Computed values

Calculations on Cd2S2Se3Zn3 (No. 44) ((001) in-plane biaxial strain of +1.5%, no out-of-plane cell relaxation) with r2SCAN+D4 yield a calculated smallest valence-to-conduction band gap at the same k-point of 1.449 eV.

With HSE06+D3(BJ), we obtain for In2Ga6Se7S (P3m1) (+1% biaxial strain in the (0001) plane) a calculated smallest valence-to-conduction band gap at the same k-point of 1.325 eV, a strain energy per atom of 1.762 meV atom⁻¹ and an average of the two in-plane principal stresses (tension taken as positive) of 1.138 GPa.

Calculations on half-Heusler MgNaP (No. 216) with r2SCAN0 yield a calculated smallest valence-to-conduction band gap at the same k-point of 3.376 eV.

Calculations on GeSSc4Te6 (No. 164) with LDA (remark: doubtful: the gap is so narrow that the bands may be crossed or inverted) yield a calculated smallest valence-to-conduction band gap at the same k-point of 0.608 eV.

With HSE06, we obtain for F6SrZn2 (No. 12) ((001) in-plane biaxial strain of +2.4%, no out-of-plane cell relaxation) a calculated smallest valence-to-conduction band gap at the same k-point of 7.107 eV.

Calculations on WSCl4 (P-1) (at 1.5 GPa) with LDA yield a calculated smallest valence-to-conduction band gap at the same k-point of 1.486 eV.

With r2SCAN+SOC, we obtain for GaIn4P4Sb (No. 44) (external pressure of 6 GPa) a calculated smallest valence-to-conduction band gap at the same k-point of 0.703 eV.

Calculations on AgAlO8Se2 (No. 12) with r2SCAN0 yield a calculated smallest valence-to-conduction band gap at the same k-point of 5.085 eV.